crystal	theory	remark	result
(Ta₂O₅)₀.₅₇₃(SiO₂)₀.₃₈₇(Ga₂O₃)₀.₀₄ glass	r2SCAN+rVV10	a learned potential made the glass	mass per unit volume 6.101 g/cc; elastic modulus (E) 71.7 GPa; mean coordination of the cations 5.08; mean bond length ⟨d⟩ 1.877 Å; per-atom formation energy -2.95 eV/atom
(HfO₂)₀.₉₂(MgO)₀.₀₈ glass	r2SCAN+rVV10	a learned potential made the glass	mass per unit volume 9.178 g/cc; elastic modulus (E) 159 GPa; mean coordination of the cations 6.34; mean bond length ⟨d⟩ 2.101 Å; per-atom formation energy -3.69 eV/atom
Ge₃₂Te₃₃Se₃₅ glass (at.%)	r2SCAN with HSE06's shift	a learned potential made the glass; this method failed a lab check: Tauc gap, between like materials	computed optical band gap Eg from the Tauc plot 0.953 eV
Hf₀.₈₂Al₀.₁₃Y₀.₀₅O₁.₃₉N₀.₃₅ glass	r2SCAN+rVV10	a learned potential made the glass	mass per unit volume 8.921 g/cc; elastic modulus (E) 163 GPa; mean coordination of the cations 6.08; mean bond length ⟨d⟩ 2.107 Å; per-atom formation energy -3.25 eV/atom
Co₇₄Fe₁₁P₁₅ glass (at.%)	r2SCAN	a learned potential made the glass	mass per unit volume 8.180 g/cc; ⟨CN⟩ 12.3; mean bond length ⟨d⟩ 2.500 Å; per-atom formation energy -0.0586 eV/atom
H₄₃Si₄₁N₉B₇ glass (ρ = 1.956 g/cm³)	r2SCAN+rVV10	a learned potential made the glass	elastic modulus (E) 65.5 GPa; ⟨CN⟩ 3.93; mean bond length ⟨d⟩ 2.110 Å; per-atom formation energy -0.0335 eV/atom; pressure 2.8 GPa
Si₀.₆₆Al₀.₁₇Y₀.₁₇O₁.₀₇N₀.₅ glass	r2SCAN with HSE06's shift	a learned potential made the glass	computed optical band gap Eg from the Tauc plot 5.13 eV; n(633 nm) 1.781
amorphous Al75Ba25 oxynitride with 16% N	r2SCAN with HSE06's shift	a learned potential made the glass	computed optical band gap Eg from the Tauc plot 4.61 eV; n(633 nm) 1.764
amorphous Zn47In40Sn13 oxide	r2SCAN+rVV10	a learned potential made the glass	mass per unit volume 6.409 g/cc; elastic modulus (E) 109 GPa; mean coordination of the cations 5.00; mean bond length ⟨d⟩ 2.078 Å; per-atom formation energy -1.69 eV/atom
Te₅₀Ge₃₀Sb₂₀ glass	r2SCAN with HSE06's shift	a learned potential made the glass	n(1550 nm) 5.083
Sn₁₅Ge₂₂Sb₂₇Te₃₆ glass (at.%)	r2SCAN with HSE06's shift	a learned potential made the glass	n(1550 nm) 5.419
(SiO₂)₀.₈₄₈(Li₂O)₀.₀₈₇(TiO₂)₀.₀₆₅ glass	r2SCAN	a learned potential made the glass	static dielectric constant ε0 5.26